Simulation summary

polar orthorhombic (Pca21) HfO2 with Zr on 75% of the cation sites, stress-free, one quasi-random Zr24Hf8O64 cell, uniform polarization reversal through the tetragonal structure
functional: r2SCAN+rVV10
mean anion displacement relative to the cations: 0.575 Å
path-averaged Z* per anion: -1.96 e

rock-salt MgO, complex of the oxygen vacancy and the oxygen vacancy, charge +1, spin 1/2, about D2h symmetry, nucleus: Mg with 5 O at 2.03 to 2.10 Å, with the most spin, mean of 4 alike
functional: hybrid DFT (HSE06)
²⁵Mg nuclear quadrupole coupling constant: 4.81 MHz
quadrupole asymmetry parameter: 0.02
N↑ − N↓ in the atom's Voronoi cell: 0.097 electrons
integrated s spin density inside the atomic PAW sphere: 0.005 electrons
l = 1 component of the spin population in the atom's PAW sphere: 0.006 electrons
d-projected spin magnetization within the atom's PAW sphere: 0.003 electrons

clean AlN(10-10) surface with an adsorbed In_3 cluster, lowest-energy 3D or upright configuration
functional: r2SCAN+rVV10
min. d(In–In), intracluster: 2.91 Å
distance to the nearest surface N atom: 2.28 Å
Bader net charge on the supported cluster (positive = electron-deficient): 0.16 e
Σm_Hirshfeld over the cluster atoms (spin only): 0.6 μB
E_adh, frozen free-cluster reference (positive = bound): 3.26 eV

RuAl in Pm-3m, freestanding [110]-oriented nanowire, 0.49 nm in diameter,, periodic Al₃Ru₃ cell of 6 atoms, current parallel to the wire, at 300 K
functional: DFT (r2SCAN)
remark: not checked against measurements; partly reconstructed from the ideal cut; magnetic here, unlike the bulk, perhaps spuriously; functionals differ widely on its moments; its moments gain little, and may vanish with more k-points
conductance in the ballistic limit: 1.20 G₀
area-specific ballistic conductance G_bal/A: 0.492 ×10¹⁵ S/m²
per-area ballistic conductance ratio (G/A)/(G/A)_bulk: 0.361
conductivity relative to bulk at the same constant relaxation time: 0.234
relative contribution of the majority spin channel to the total ballistic conductance: 42 %

ZnF2(110), reaction Zn(NMe2)2* → Zn vacancy + Zn(NMe2)2(g) at a top Zn atom (originally bonded to 5 F), 1.65 nm² cell
functional: ωB97M-V//r2SCAN+rVV10
remark: not checked against measurements; a state may be metastable
desorption energy of the volatile etch product: 3.16 eV

gas-phase reaction SiMe2Cl2 + H2O → SiMeCl2(OH) + CH4
functional: ωB97M(2)//PBE0-D3(BJ)
ΔH(298 K) of reaction: -101.6 kJ mol⁻¹

H/Si(001)-(2×1), band of the bend of GeH bonded to B, Ge and two Si (2 modes per cell) at the reacting site after the step BH3(g) + H* → BH2* + H2(g) (at a surface Ge atom next to Ge), A_cell = 2.4 nm²
functional: rev-vdW-DF2
remark: the product may have lower forms
intensity-weighted mean harmonic frequency: 524 1/cm

gaseous Al(OAc)3, name: tris(acetato)aluminium
functional: binary-encounter-Bethe (BEB) theory on Hartree-Fock orbitals with an ωB97M-V threshold
remark: not checked against measurements
100 eV total electron ionisation (EI) cross-section: 21.9 Å²
200 eV total electron ionisation (EI) cross-section: 18.6 Å²
500 eV total electron ionisation (EI) cross-section: 11.5 Å²
1000 eV total electron ionisation (EI) cross-section: 7.12 Å²

clean Ge(001)-(2×1) apart from the reaction site, reaction PH2* → PH* + H* (decomposition of an adsorbed fragment; the group's H moves to a surface Ge atom that is three or more bonds from its site, and its P atom bonds to a surface Sn atom that is bonded to its site) at the two atoms of one dimer (Ge-PH2 and Sn-H), lateral cell area of 2.56 nm²
functional: transition-state theory on rev-vdW-DF2//r2SCAN+rVV10
remark: r2SCAN+rVV10 missed its lab check on barriers
log10 of the rate constant in s⁻¹ at 300 °C: -5.4
log10 of the rate constant in s⁻¹ at 400 °C: -2.7
log10 of the rate constant in s⁻¹ at 500 °C: -0.7

Al₃Sc in Pm-3m, (111)-oriented surface
functional: optB88-vdW//rev-vdW-DF2
remark: not checked against measurements
work function φ: 4.44 eV

amorphous multicomponent oxide with In, Ga and Zn cations in a mole ratio of 1:3:2, O atom (bonded to 1 In, 1 Ga and 1 Zn; 2.26 Å from the defect) at an O vacancy (charge +2; the missing O was bonded to 1 In and 3 Ga; nearest metals Ga at 2.2 Å, In at 2.3 Å, Ga at 2.5 Å, Ga at 2.6 Å and Ga at 3.0 Å)
functional: DFT (r2SCAN)
remark: such values missed their lab check; a learned potential made the glass
C_Q(¹⁷O): 4.74 MHz
η (EFG): 0.44

the gas-phase reaction Al(iBu)Cl2 → AlHCl2 + Me2C=CH2
functional: transition-state theory on ωB97M-V//PBE0-D3(BJ)
remark: not checked against measurements
log10 k_uni (s⁻¹) in the high-pressure limit at 200 °C: -1.3
log10 k_uni (s⁻¹) in the high-pressure limit at 300 °C: 1.2
log10 k_uni (s⁻¹) in the high-pressure limit at 400 °C: 2.9

a single Mo adatom on Pd(111)
functional: DFT (PBEsol)
remark: functionals disagree on its spin
closest Pd separation at the energetically most favourable adsorption site: 2.28 Å
height above the topmost atom of the clean surface at the most stable adsorption site: 1.43 Å
Bader charge in the ground-state adsorption site: 0.84 e
magnitude of the adatom's Hirshfeld magnetic moment (spin only) at the lowest-energy site: 0.00 μB
hcp versus fcc hollow energy difference, hcp minus fcc: -0.011 eV

wz-GaN with a cation-site Y concentration of 33.3%, (0001) film, -1% biaxial strain, Ga₃₂Y₁₆N₄₈ SQS cell, homogeneous polarization switching via the h-BN-like structure
functional: r2SCAN+rVV10
volume per cation site at the transition state: 26.17 Å3
axial ratio c/a at the transition state: 1.588
calculated bandgap energy (at the transition state): 1.88 eV

dissociation of adsorbed SiH₃Cl into adsorbed SiH₂Cl and H on Ni/Si-terminated NiSi(111) at a preadsorbed Si coverage of 2.6 nm⁻², lateral cell area: 1.16 nm²
functional: RPBE//rev-vdW-DF2
remark: not checked against measurements
energy change of the surface reaction, each species adsorbed on its own: -0.70 eV

amorphous HfO₂ surface with an OH density of 6.7 nm⁻², reaction [C4H9O3P]H* + Hf(NMe2)4 → [C4H9O3P]Hf(NMe2)3* + HNMe2 (Hf(NMe2)4 = tetrakis(dimethylamido)hafnium) at a full inhibitor layer of butylphosphonic acid (bound by BuPO3H2 + OH* → PC4H10O3* + H2O; 3.3 per nm²), less one molecule per cell,, slab cell with a surface area of 1.19 nm²
functional: HSE06-D3(BJ)//r2SCAN+rVV10
remark: not checked against measurements; from a constrained structure, not a true saddle; one patch of a glass that a learned potential made; the top may be a constrained point on the way into the layer; the true top may be higher
apparent activation energy relative to the separated reactants: -0.53 eV
transition-state energy relative to the adsorbed state: 0.57 eV

amorphous In-Ga-Zn oxide (In:Ga:Zn = 1:1:4), O atom (bonded to 2 In, 1 Ga and 1 Zn; 3.67 Å from the defect) at an O vacancy holding one H (charge +1; as H on metal; the missing O was bonded to 1 In and 3 Zn; nearest metals Zn at 1.7 Å, Zn at 1.9 Å, In at 2.2 Å, Zn at 2.5 Å and Ga at 3.6 Å)
functional: DFT (r2SCAN)
remark: such values missed their lab check; a learned potential made the glass
C_Q(¹⁷O): -3.00 MHz
η (EFG): 0.43

Bi on Se's site in free-standing monolayer SnSe (puckered)
functional: hybrid DFT (HSE06)
remark: not checked against measurements
E_form of the neutral defect relative to elemental solid Bi and solid Se: 1.95 eV

aq. HO₂⁻ oxidation of GeH₂(OH)-SnH₃ (Ge-Sn bond, cluster model for GeSn), 3 extra explicit waters, c(etchant) = 1 mol/L, oxidation in one step
functional: LC-ωPBE-D3(BJ)/SMD//B3LYP-D4
remark: this method missed its lab check
reactant-complex free energy at 25 °C, referenced to the free reactants: 13.2 kJ mol⁻¹
Gibbs energy of the transition state relative to the separated reactants (Ge-O forms, Sn-O forms, Ge-Sn breaks, O-O breaks and H transfer, 25 °C): 92.7 kJ/mol
G_rel of the product complex (25 °C, reference: infinitely separated reactants): -336.9 kJ mol⁻¹

polar orthorhombic (Pca21) ZrO2 with Sn on 3.12% of the cation sites and uncompensated vacancies on 1.56% of the O sites, stress-free, one quasi-random Zr31SnO63 cell, uniform polarization reversal through the tetragonal structure
functional: HSE06 on r2SCAN+rVV10 geometries
remark: not checked against measurements
polarization switching barrier: 37.5 meV per formula unit

gaseous Ir(EtCp)(chd), chd: 1,3-cyclohexadiene
functional: PBE0-D3(BJ)
molecular dipole: 1.10 D
E_HOMO: -5.66 eV
calculated H-L gap: 5.46 eV
zero-point vibrational energy (ZPVE): 699.5 kJ mol⁻¹
entropy at 298 K and standard pressure: 473 J/(mol K)
calculated harmonic wavenumber of the strongest IR absorption band: 3030 1/cm

amorphous multicomponent oxide with In, Ga and Zn cations in a mole ratio of 10:1:1, O atom (bonded to 2 In, 1 Ga and 1 Zn; 2.84 Å from the defect) at an O vacancy holding two H (charge 0; as two H on metals; the missing O was bonded to 2 In, 1 Ga and 1 Zn; nearest metals Ga at 2.2 Å, Zn at 2.2 Å, In at 2.2 Å, In at 2.3 Å and In at 3.6 Å)
functional: DFT (r2SCAN)
remark: such values missed their lab check; a learned potential made the glass
C_Q(¹⁷O): 2.96 MHz
η (EFG): 0.19

the reaction AlCpCl2* → AlCl2* + (Cp)* on Al/Ni-terminated NiAl(110)
functional: r2SCAN+rVV10//rev-vdW-DF2
remark: the same calculation in rev-vdW-DF2 missed its lab check; the top lies below the separated reactants or products
forward barrier E_a,fwd, referenced to the adsorbed reactant: -0.01 eV
transition-state energy relative to the gas-phase reactant: -1.70 eV

CH₂CH₂CH₂CHCH ring adsorbed on Cu(111)
functional: optB88-vdW//rev-vdW-DF2
remark: the same calculation in rev-vdW-DF2 missed its lab check on binding energies
harmonic free energy of adsorption at 10 Pa and 200 °C: 0.57 eV
harmonic free energy of adsorption at 10 Pa and 300 °C: 0.82 eV
harmonic free energy of adsorption at 10 Pa and 400 °C: 1.06 eV